DFT-HSE06 run on AuScGeTe3 (R3m) finished: theoretical smallest direct gap = 1.17 eV
DFT-HSE06 run on Zn₂(TeO₃)Cl₂ (P2₁/c) finished: theoretical smallest direct gap = 5.14 eV, theoretical band gap including spin-orbit coupling = 5.02 eV
DFT-HSE06 run on PtSnSe (Pca2₁) finished: theoretical smallest direct gap = 0.91 eV, calculated density = 10.51 g/cc, E_compound − E_competing phases = -110 meV atom⁻¹
DFT-HSE06 run on SrMg₂F₆ (P3̄1m) finished: theoretical smallest direct gap = 9.48 eV
DFT-HSE06 run on NaTa(BO₃)₂ (P3̄1c) finished: theoretical smallest direct gap = 5.80 eV
DFT-HSE06 run on Ba₅Hf₅Ge₂S₁₉ (P2₁) finished: theoretical smallest direct gap = 2.11 eV
DFT-HSE06 run on TlZnGaSe4 (I-4) finished: theoretical smallest direct gap = 1.40 eV
DFT-r2SCAN run on LiMoO₂(PO₄) (P1) finished: theoretical smallest direct gap = 3.04 eV
DFT-HSE06 run on Li₂CdGeO₄ (I4̄2m) finished: theoretical smallest direct gap = 4.11 eV
DFT-HSE06 run on NaGaCl₄ (sodium tetrachlorogallate) (P2₁2₁2₁) finished: theoretical smallest direct gap = 5.89 eV
DFT-HSE06 run on AlTeI (Pnnm) finished: theoretical smallest direct gap = 3.06 eV
DFT-HSE06 run on NaWO₂N (I4cm) finished: theoretical smallest direct gap = 2.03 eV
DFT-r2SCAN run on NaIO₂F₂ (Cmcm) finished: theoretical smallest direct gap = 5.09 eV
DFT-HSE06 run on Pb₃MgZnTe₅ (R3m) finished: theoretical smallest direct gap = 1.72 eV
r2SCANh run on NbMoO₅(OH) (P1) finished: theoretical smallest direct gap = 3.37 eV, calculated density = 4.31 g/cc
DFT-HSE06 run on K₂Ge₂O₅ (potassium digermanate) (Cc) finished: theoretical smallest direct gap = 4.66 eV